DFT results

Within PBEsol on HSE06 geometries, the Hf-N pair (Hf_Zr–N_O) in baddeleyite (zirconium(IV) oxide) (charge +2, spin 1/2, on the O site with 3 Zr at a mean 2.09 Å, about C1 symmetry, nucleus: Zr with 7 O at 2.07 to 2.31 Å, 3.15 Å from the atom with the most spin) (remark: the isotropic part is numerically unsure by about 3 MHz; the isotropic part lacks core polarization) is found to have a ⁹¹Zr Fermi contact term A_iso of -14.7 MHz.